Computed values

HfZr2Rh2PdAl3 (space group Amm2); r²SCAN; Pd 4d PDOS per atom integrated over occupied states 9.3; normalized first moment of the occupied Pd 4d projected density of states about EF -4.25 eV; Al 3p PDOS per atom integrated over occupied states 2.3; normalized first moment of the occupied Al 3p projected density of states about EF -2.91 eV
monoclinic MgRhGa₂ (space group P2₁/c, #14); r²SCAN; 44 component of the elastic stiffness tensor in Voigt notation 60.3 GPa; 55 component of the elastic stiffness tensor in Voigt notation 66.1 GPa; 66 component of the elastic stiffness tensor in Voigt notation 53.2 GPa; 15 component of the elastic stiffness tensor in Voigt notation 2.0 GPa; 25 component of the elastic stiffness tensor in Voigt notation 10.2 GPa; 35 component of the elastic stiffness tensor in Voigt notation 19.3 GPa
SrCa3Pt (space group C2); r²SCAN; V/N 37 Å3/atom
monoclinic C₁₂H₂₀N₂O₂ (space group C2/c, #15); r2SCAN+rVV10; dNN(C–H) 1.09 Å; dNN(O–N) 1.28 Å; dNN(C–N) 1.49 Å